DFT results

DD-PBE0 on HSE06 geometries predicts that an interstitial chromium atom next to indium at a substitutional site in Si (charge 0, spin 5/2, about C3v symmetry, nucleus: Cr with 9 Si at 2.50 to 2.81 Å and 1 In at 2.64 Å, part of the defect and with the most spin) (remark: not checked against measurements) has a nuclear quadrupole coupling e²qQ/h of ⁵³Cr of 2.05 MHz.
HSE06 predicts that Cr on Mg's site in MgO in Fm-3m (charge +2, spin 1, about C2h symmetry, nucleus: Cr with 6 O at 1.92 to 1.99 Å, part of the defect and with the most spin) (remark: not checked against measurements) has a nuclear quadrupole coupling e²qQ/h of ⁵³Cr of 33.5 MHz and an asymmetry parameter η of 0.02.
HSE06 predicts that chromium at the titanium position in anatase TiO2 (charge -1, spin 3/2, about D2d symmetry, nucleus: Cr with 6 O at 1.97 to 1.98 Å, part of the defect and with the most spin) (remark: not checked against measurements) has a nuclear quadrupole coupling e²qQ/h of ⁵³Cr of 3.21 MHz and an asymmetry parameter η of 0.00.
HSE06 predicts that chromium at the gallium position in GaAs (charge -1, spin 2, about Cs symmetry, nucleus: Cr with 4 As at 2.48 to 2.51 Å, part of the defect and with the most spin) (remark: not checked against measurements; rough, as it's sensitive to the k-mesh) has a nuclear quadrupole coupling e²qQ/h of ⁵³Cr of 21.9 MHz and an asymmetry parameter η of 0.69.